With r2SCAN+rVV10 shifted to the HSE06 gap, we obtain for TlBiOSe (space group P4/nmm) a refractive index at 589 nm (across c) of 5.12 and a refractive index at 589 nm (along c) of 3.90.

Calculations on C16H16BeN2O3 (space group P-1) with r2SCAN+rVV10 shifted to the HSE06 gap yield a refractive index at 589 nm (at 20° from b) of 1.75, a refractive index at 589 nm (at 26° from a) of 1.79 and a refractive index at 589 nm (at 26° from c) of 2.11.

Calculations on MgNiMnF6 (space group P-31c) with r2SCAN+U shifted to the HSE06 gap yield a refractive index at 589 nm (across c) of 1.50 and a refractive index at 589 nm (along c) of 1.48.

With r2SCAN+U shifted to the HSE06 gap, we obtain for Li2Mn3CrO8 (space group C2/m) a refractive index at 589 nm (at 14° from a) of 2.27, a refractive index at 589 nm (at 47° from c) of 2.30 and a refractive index at 589 nm (along b) of 2.37.

With r2SCAN shifted to the HSE06 gap, we obtain for Pb2TmSbO6 (space group C2/m) a refractive index at 589 nm (at 52° from c) of 2.33, a refractive index at 589 nm (along b) of 2.33 and a refractive index at 589 nm (at 17° from a) of 2.34.

Calculations on SrPb2Br6 (space group C2/m) with r2SCAN+rVV10 shifted to the HSE06 gap yield a refractive index at 589 nm (at 44° from a) of 2.11, a refractive index at 589 nm (at 42° from c) of 2.15 and a refractive index at 589 nm (along b) of 2.16.

Calculations on ErAcPdSe3 (space group P2_1/m) with r2SCAN+rVV10 shifted to the HSE06 gap yield a refractive index at 589 nm (at 42° from a) of 3.12, a refractive index at 589 nm (along b) of 3.37 and a refractive index at 589 nm (at 26° from c) of 3.40.

With r2SCAN+rVV10 shifted to the HSE06 gap, we obtain for RbLi2SeCl (space group I4mm) a refractive index at 589 nm (across c) of 1.86 and a refractive index at 589 nm (along c) of 1.87.

Calculations on Rb2Y2Te3S (space group P3m1) with r2SCAN+rVV10 shifted to the HSE06 gap yield a refractive index at 589 nm (across c) of 2.75 and a refractive index at 589 nm (along c) of 2.51.

With r2SCAN shifted to the HSE06 gap, we obtain for CaMg3SiN4 (space group I4_1/a) a refractive index at 589 nm (across c) of 2.18 and a refractive index at 589 nm (along c) of 2.11.

With r2SCAN+rVV10 shifted to the HSE06 gap, we obtain for HgNpCl3 (space group P-1) a refractive index at 589 nm (at 41° from b) of 2.04, a refractive index at 589 nm (at 62° from c) of 2.12 and a refractive index at 589 nm (at 11° from a) of 2.20.

With r2SCAN shifted to the HSE06 gap, we obtain for La2OS2 (space group Ibam) a refractive index at 589 nm (along a) of 2.47, a refractive index at 589 nm (along b) of 2.58 and a refractive index at 589 nm (along c) of 2.49.